{"compound": "NiPt3", "space_group": "R-3m, no. 166", "system": "neutral vacant Ni site (Vac_{Ni}), Ni-rich growth conditions", "method": "r²SCAN", "defect formation energy [eV]": 1.4}
{"compound": "Fe2Pd6Cu", "space_group": "Fmmm, no. 69", "method": "r²SCAN", "bulk modulus [GPa]": 176}
{"compound": "Cd3TeS2", "space_group": "Fdd2, no. 43", "method": "r2SCAN+rVV10", "net moment [μB per atom]": 0.0}
{"compound": "BeGa2S4 (103)", "space_group": "I-4, no. 82", "method": "r²SCAN", "surface energy [J/m²]": 0.7}